crystal & case & theory & remark & result \\
\hline
Ta in place of one Cu atom in the top plane of the Cu(111) surface & - & r2SCAN+rVV10 on rescaled rev-vdW-DF2 geometries & the same calculation in rev-vdW-DF2 missed its lab check on pure metals & Ta-for-Cu substitution energy vs. solid tantalum and copper 1.69 eV; solute segregation energy (zero at the corresponding site 4.1 Å deep, negative where this site is more stable) 0.33 eV \\
Si0.5Ge0.5(100)-(2×1), with one F on each dimer atom & etch step F2(g) → F (on a further Ge) + F (on its neighbour Si and the site's own Ge), with the surface's Si-Ge (the named bond) parted (the first reaction of F2 near the Ge-Si back bond of (*Si)2(*SiF)GeF), at a site where one Si atom starts bonded to Si at 2.35, Ge at 2.39, Ge at 2.40, Ge at 2.40 Å, 1.22 nm² cell & HSE06-D3(BJ)//r2SCAN+rVV10 & not checked against measurements; one random arrangement of the alloy & E_ads before reaction (negative = bound) -0.04 eV; energy of the product relative to the separated reactants -4.69 eV \\
gas-phase reaction Li(thd) → Li + thd & thd: 2,2,6,6-tetramethyl-3,5-heptanedionato & ωB97M(2)//PBE0-D3(BJ) & not checked against measurements & enthalpy of bond dissociation at 298 K 485.7 kJ/mol \\
Mo (110), bare & reaction benzotriazole → C6H5N3* (with its ring open), surface cell area 1.12 nm², p = 10 Pa & transition-state theory on optB88-vdW//r2SCAN+rVV10 & r2SCAN+rVV10 missed its lab check on sticking probabilities & Arrhenius activation energy E_a with the adsorbed state as initial state, T = 250 °C 0.07 eV; log10 of the first-order rate constant for reaction of the adsorbed species, in s⁻¹, at 250 °C 12.6; log10 of the rate constant of the reverse reaction in s⁻¹ at 250 °C 3.5; decadic logarithm of the reaction probability per incident molecule at 250 °C 0.0 \\